Within PBEsol+SOC, Rh3Cu3S8 (space group R-3m) is found to have a near-Fermi-level density of states (DOS, window half-width ≈ 0.4 eV) of 0.650 states/eV per atom.
Within vdW-DF-C09, the (11-20) surface of Sc4Zn3Al (space group R-3m) (11.7 Å film) is found to have an electron work function of 3.41 eV.
Within LDA, the (100) face of TlHF$_{2}$ (space group I4/mcm) (14.6 Å thick film) is found to have an EA of 3.76 eV.
The (0001) face of Ca$_{3}$WN$_{3}$ (calcium tungsten nitride) (space group P6$_{3}$/m) (7.5 Å thick film) was studied in LDA, where its near-Fermi-level density of states (DOS, window half-width ≈ 0.2 eV) equals 0.433 states/eV per atom.
The (100) face of Ba$_{4}$PI$_{5}$ (space group C2/m) (10.1 Å thick film) was studied in optB88-vdW, where its EA equals 2.69 eV.
The (11-20) face of HgGeSe (space group P3m1) (9.8 Å thick film) was studied in HSE06, where its calculated E$_{gap}$ equals 1.14 eV.
Within PBEsol, SnSi$_{8}$C (space group R3m) (remark: without LO-TO splitting) is found to have a top zone-centre optical mode of 719 cm^-1.
Within MS0, Zr$_{5}$TiN$_{6}$ (zirconium titanium nitride) (space group P-6) is found to have a calculated E$_{gap}$ of 0.00 eV.